With r2SCAN, we obtain for an O atom (bonded to 2 In and 1 Ga; 3.03 Å from the defect) at interstitial H (charge +1; as a hydroxyl; nearest metals Ga at 2.3 Å, In at 2.6 Å, Ga at 2.6 Å, Zn at 2.7 Å and Ga at 2.9 Å) in a-InGaZnO4 (remark: such values missed their lab check; a learned potential made the glass) a ¹⁷O NMR quadrupolar coupling parameter C_Q of 4.18 MHz and an EFG asymmetry parameter η of 0.42.